Calculated properties

r²SCAN predicts that Pb2SnHfO6 [R3m] (remark: doubtful: it includes the strain energy of another functional's geometry) has a formation energy of -2.28 eV per atom. MACE-MPA-0 (machine-learned potential) predicts that tetragonal lead zirconium tantalum oxide (Pb<sub>2</sub>ZrTaO<sub>6</sub>) [P4/mmm] has a formation energy of -2.39 eV per atom.